Computed values

At the r2SCAN+D3(BJ) level, B4 N3 P1 [P-6m2, No. 187] shows a length of lattice vector a of 2.714 Å, a length of lattice vector c of 13.43 Å, a crystallographic density Dx of 2.253 g/cc and an average nearest-neighbor distance ⟨dNN⟩ of 1.567 Å.
At the PET-OMat-S (machine-learned potential) level, Ni5Zn4Ga [P4/m] shows an elastic stiffness c11 of 214.3 GPa, an elastic stiffness c12 of 87.34 GPa, an elastic stiffness c13 of 139.5 GPa, an elastic stiffness c33 of 175.7 GPa and an elastic stiffness c44 of 95.98 GPa.
When Ge (Fd-3m) is measured, the Knoop hardness is 750 kgf/mm² (25 g load, orientation-dependent), the longitudinal speed of sound is 5400 m/s, or 5.4 km/s (low frequency), the transverse speed of sound is 3.1 km/s (293 K) and the Debye temperature is 370 K (diamond). At the GFN1-xTB (tight binding) level, Ge shows a calculated Vickers hardness (empirical relation) of 5.105 GPa, a polycrystalline P-wave velocity of 4.812 km s⁻¹, a S-wave velocity of the polycrystalline material of 2.615 km s⁻¹ and a Debye temperature from elastic wave velocities of 299.5 K.
At the PBE level, C4 Hf4 N1 Zr1 [R3m, No. 160] shows a density of states within about 0.2 eV of the Fermi energy of 0.157 states/eV per atom.
According to PW91, the Lu-Pr-Sn compound LuPrSn6 [P4/mmm, No. 123] has a calculated Eg of 0.00 eV.
At the MACE-MPA-0 (machine-learned potential) level, Ba1 N8 Si6 [Imm2, No. 44] (-1% biaxial strain in the (100) plane) shows a strain energy of 2.519 meV per atom and a mean biaxial stress (tension positive) of -3.309 GPa.
According to PBE+D3(BJ), CdI2-type PtSe2 (+0.8% biaxial strain in the (0001) plane) (remark: without LO-TO splitting) has an ω_max(Γ) of 214 cm^-1.
According to PBE+D3(BJ), ScIn2Bi2As [P-6m2] has a ΔEf of -0.11 eV/atom.
At the PBE level, CdZnSe2 (cadmium zinc selenide) [P3m1, No. 156] (remark: without LO-TO splitting) shows an ω_max(Γ) of 223 cm^-1.
At the PBE+U level, CaCr3Ni4O12 (calcium chromium nickel oxide) [Im-3, No. 204] shows a maximum local spin moment of 2.920 μB.
At the PBE level, the Pd-Au-Ag compound Pd2AuAg [C2/m, No. 12] (at 15 GPa) shows a maximum first-shell Pd–neighbour separation r_max of 2.785 Å and a relative volume variation of -8.084 %.
At the PBE level, Cu2InAlO4 (copper indium aluminum oxide) [P-3m1, No. 164] shows a length of lattice vector a of 3.111 Å, a length of lattice vector c of 11.67 Å, a crystallographic density Dx of 5.654 g/cc, an average nearest-neighbor distance ⟨dNN⟩ of 1.920 Å, a distance from oxygen to the closest atom in its first coordination shell of 1.863 Å and a maximum first-shell O–neighbour separation r_max of 2.012 Å.